Calculated properties

Li3Cr3TiO8 (space group R-3m) | r²SCAN with spin–orbit coupling | orbital magnetic moment of chromium with spins along [−0.07 −0.15 1]: -0.024 μB
Rb2CrMoN4 (space group No. 146) | r²SCAN with spin–orbit coupling | orbital moment per Cr atom (M ∥ c): -0.033 μB | orbital moment per Mo atom (M ∥ c): -0.005 μB | orbital magnetic moment of chromium with spins along [1 0.08 0]: -0.031 μB | orbital magnetic moment of molybdenum with spins along [1 0.08 0]: -0.004 μB
KFe(CO3)2 (space group No. 148) | r²SCAN with spin–orbit coupling | orbital magnetic moment of iron with spins along [0.62 1 −0.95]: 0.016 μB | orbital magnetic moment of iron with spins along [−0.01 1 0.05]: 0.015 μB
TlGd(PO4)2 (space group No. 119) | r²SCAN with spin–orbit coupling | orbital moment per Gd atom (M ∥ c): 0.014 μB | μ_orb of Gd (spins ∥ a): 0.013 μB
Ni2RuCu (space group No. 123) | r²SCAN with spin–orbit coupling | orbital moment per Ru atom (M ∥ c): 0.013 μB | μ_orb of Ru (spins ∥ a): 0.001 μB
Sc2Mn3RhSi4 (space group No. 115) | r²SCAN with spin–orbit coupling | orbital moment per Sc atom (M ∥ c): -0.002 μB | μ_orb of Sc (spins ∥ a): -0.002 μB
Fe6NiGa2 (space group Immm) | r²SCAN with spin–orbit coupling | μ_orb of Ga (spins ∥ a): -0.002 μB | Ga orbital magnetic moment (spin quantization axis along b): -0.001 μB
VFeZn (space group No. 107) | r²SCAN with spin–orbit coupling | orbital moment per Fe atom (M ∥ c): 0.054 μB | μ_orb of Fe (spins ∥ a): 0.054 μB
LaSc2Fe (space group No. 123) | r²SCAN with spin–orbit coupling | orbital moment per La atom (M ∥ c): 0.001 μB | orbital moment per Fe atom (M ∥ c): 0.055 μB | μ_orb of La (spins ∥ a): -0.005 μB | μ_orb of Fe (spins ∥ a): 0.055 μB
HfMnAu6 (space group No. 12) | r²SCAN with spin–orbit coupling | orbital magnetic moment of hafnium with spins along [−0.27 0 1]: 0.004 μB | orbital magnetic moment of manganese with spins along [−0.27 0 1]: 0.004 μB | orbital magnetic moment of hafnium with spins along [1 0 0.72]: -0.001 μB | orbital magnetic moment of manganese with spins along [1 0 0.72]: -0.005 μB
Hf2MnSi2 (space group No. 127) | r²SCAN with spin–orbit coupling | orbital moment per Hf atom (M ∥ c): -0.055 μB | orbital moment per Mn atom (M ∥ c): 0.026 μB | orbital moment per Si atom (M ∥ c): -0.003 μB | μ_orb of Hf (spins ∥ a): -0.022 μB | μ_orb of Mn (spins ∥ a): 0.033 μB | μ_orb of Si (spins ∥ a): -0.001 μB
HfCoSi (space group Pnma) | r²SCAN with spin–orbit coupling | Hf orbital magnetic moment (spin quantization axis along b): 0.006 μB | μ_orb of Hf (spins ∥ a): 0.003 μB